HSE06 predicts that cadmium replacing gold (Cd_Au) in Au2Cu (No. 139) (on 1 of 18 sublattice sites) (remark: doubtful) has a substitution energy E_sub of -0.31 eV.

rev-vdW-DF2 predicts that hydrogen replacing germanium (H_Ge) (site 3 of 3) in Sn3Ge3Si8 (No. 160) (on 1 of 9 sublattice sites) (remark: doubtful: it includes the strain energy of another functional's geometry) has a substitution energy E_sub of 1.55 eV.

r²SCAN+D3(BJ) gives chlorine replacing iodine (Cl_I) (3-fold site) in SrI2 (No. 61) (on 1 of 16 sublattice sites) a substitution energy E_sub of -0.80 eV.

HSE06+D3(BJ) predicts that bromine replacing sulfur (Br_S) (site 2 of 8) in MoVSn2S8 (No. 156) (on 1 of 32 sublattice sites) has a substitution energy E_sub of -0.28 eV.

r2SCAN predicts that tellurium replacing nitrogen (Te_N) in Al6C3N2 (No. 166) (on 1 of 8 sublattice sites) (remark: doubtful) has a substitution energy E_sub of 6.40 eV.

PBEsol gives Pb substituting for Ga in ScAg2GaS4 (I-4) (1 in 5) a substitution energy E_sub of 1.73 eV.

PBEsol gives germanium replacing aluminum (Ge_Al) (4-fold site) in CaAl2SiO6 (No. 9) (on 1 of 8 sublattice sites) a substitution energy E_sub of 5.17 eV.

r2SCAN predicts that Cd substituting for Zn in Sc4Pd2NiZn (R-3m) (1 in 4) has a substitution energy E_sub of 0.34 eV.

LDA gives tin replacing antimony (Sn_Sb) (next to 1 Al and 3 Ga) in Ga5Al3As6Sb2 (No. 6) (on 1 of 4 sublattice sites) (remark: doubtful: it includes the strain energy of another functional's geometry) a substitution energy E_sub of 0.74 eV.

HSE06 gives zirconium replacing titanium (Zr_Ti) in TiRhPdCu (No. 47) (on 1 of 8 sublattice sites) a substitution energy E_sub of -0.34 eV.

HSE06 predicts that silicon replacing oxygen (Si_O) in tetragonal BaO2 (on 1 of 16 sublattice sites) (remark: doubtful: it includes the strain energy of another functional's geometry) has a substitution energy E_sub of 4.01 eV.

PET-OMat-S (machine-learned potential) predicts that platinum replacing palladium (Pt_Pd) (12-fold site) in ZrPd7As2 (No. 69) (on 1 of 21 sublattice sites) has a substitution energy E_sub of -0.33 eV.

r2SCAN predicts that hafnium replacing tantalum (Hf_Ta) (site 1 of 2) in TiTaC (No. 160) (on 1 of 8 sublattice sites) has a substitution energy E_sub of -0.16 eV.

PBEsol predicts that platinum replacing ruthenium (Pt_Ru) in Ru2AlSi (No. 123) (on 1 of 16 sublattice sites) (remark: doubtful) has a substitution energy E_sub of -0.64 eV.

MS1 predicts that Pb substituting for Sn in BaIn2Ir4Sn4 (I-42m) (1 in 12) (remark: doubtful: it includes the strain energy of another functional's geometry) has a substitution energy E_sub of 0.82 eV.

PBEsol predicts that Au substituting for Bi in Mg3Rh3Bi (R-3m) (1 in 4) has a substitution energy E_sub of -0.21 eV.

HSE06 gives gallium replacing silicon (Ga_Si) (next to 4 Mn and 1 Si) in MnFeSi4 (No. 123) (on 1 of 36 sublattice sites) (remark: doubtful: it includes the strain energy of another functional's geometry) a substitution energy E_sub of -0.18 eV.

MACE-MPA-0 (machine-learned potential) predicts that gold replacing rhodium (Au_Rh) in TiRhCo2 (No. 123) (on 1 of 8 sublattice sites) has a substitution energy E_sub of 0.55 eV.

r2SCAN predicts that silver replacing copper (Ag_Cu) in CuAl5 (No. 164) (on 1 of 4 sublattice sites) has a substitution energy E_sub of 0.33 eV.

rev-vdW-DF2 predicts that selenium replacing germanium (Se_Ge) in Ge2N2O (No. 8) (on 1 of 12 sublattice sites) (remark: doubtful: it includes the strain energy of another functional's geometry) has a substitution energy E_sub of 4.44 eV.

rev-vdW-DF2 gives scandium replacing gold (Sc_Au) in auricupride (AuCu3) (on 1 of 8 sublattice sites) (remark: doubtful: it includes the strain energy of another functional's geometry) a substitution energy E_sub of -0.40 eV.

LDA predicts that lead replacing indium (Pb_In) (site 2 of 5) in In5GaP4Sb2 (No. 8) (on 1 of 15 sublattice sites) (remark: doubtful: it includes the strain energy of another functional's geometry) has a substitution energy E_sub of 1.15 eV.

PBEsol predicts that tin replacing arsenic (Sn_As) (9-fold site) in HfMoAs (No. 157) (on 1 of 9 sublattice sites) has a substitution energy E_sub of 1.82 eV.

PBEsol predicts that selenium replacing tellurium (Se_Te) in Hf6NiTe2 (No. 157) (on 1 of 6 sublattice sites) has a substitution energy E_sub of -0.57 eV.

PBEsol predicts that vanadium replacing manganese in ZrMnGe2 (No. 129) (on 1 of 8 sublattice sites) (remark: doubtful) has a substitution energy E_sub of -0.12 eV.

PET-OMAD-S (machine-learned potential) gives Se substituting for Te in LaBiTe (P4/nmm) (1 in 8) a substitution energy E_sub of -0.72 eV.

r²SCAN+rVV10 predicts that Pt substituting for V in tetragonal scheelite BiVO4 (I41/a) (1 in 4) has a substitution energy E_sub of 10.32 eV.

PBEsol gives lead replacing arsenic (Pb_As) (4-fold site) in Ca2TiRh4As3 (No. 115) (on 1 of 9 sublattice sites) a substitution energy E_sub of 1.77 eV.

MACE-MPA-0+D3(BJ) (machine-learned potential) gives selenium replacing titanium (Se_Ti) in ramsdellite TiO2 (on 1 of 8 sublattice sites) a substitution energy E_sub of 7.42 eV.

r2SCAN gives gallium replacing cadmium (Ga_Cd) (site 1 of 3) in Cd3ZnSe2Te2 (No. 25) (on 1 of 12 sublattice sites) a substitution energy E_sub of 1.16 eV.

PBEsol predicts that Ga substituting for Co in Co2ZrSi2 (I4/mmm) (1 in 10) has a substitution energy E_sub of 1.69 eV.

HSE06 predicts that gold replacing cadmium (Au_Cd) in Cu2CdSiSe4 (No. 31) (on 1 of 4 sublattice sites) (remark: doubtful: it includes the strain energy of another functional's geometry) has a substitution energy E_sub of 2.13 eV.